First-principles data

| crystal | symmetry | theory | result |
|---|---|---|---|
| hexagonal Ti4HgGaN2 | #187 | r²SCAN | total DOS at the Fermi energy calculated with SOC 0.45 per eV per atom |
| orthorhombic HfBi | #63 | r²SCAN | total DOS at the Fermi energy calculated with SOC 0.51 per eV per atom |
| hexagonal Hf2Be17 | #194 | r²SCAN | total DOS at the Fermi energy calculated with SOC 0.13 per eV per atom; cohesive energy with SOC 4.28 eV/atom |
| tetragonal FePt2Zn | #139 | r²SCAN | total DOS at the Fermi energy calculated with SOC 0.25 per eV per atom; cohesive energy with SOC 4.56 eV/atom |
| CrPd4Au | Pmmm | r²SCAN | total DOS at the Fermi energy calculated with SOC 1.00 per eV per atom |
| Ba2SrGa2Sn2 | Immm | r²SCAN | total DOS at the Fermi energy calculated with SOC 0.29 per eV per atom |
| tetragonal MgIr2Al | #123 | r²SCAN | total DOS at the Fermi energy calculated with SOC 0.29 per eV per atom; cohesive energy with SOC 5.24 eV/atom |
| monoclinic Mg8Ag2Au | #12 | r²SCAN | total DOS at the Fermi energy calculated with SOC 0.31 per eV per atom |